{"formula": "Cd2O8Sn3", "sg": "C2/m", "xc": "vdW-DF3-opt2", "effective mass of electrons [mₑ]": 0.20}